Simulation summary

r2SCAN+rVV10 predicts that 1T-TaS2 [P-3m1] has a magnetic moment per atom of 0.00 μB per atom.

r²SCAN predicts that monoclinic Cr2CuO7 [C2/c] (remark: the magnetic order is undecided) has a magnetic moment per atom of 0.00 μB per atom.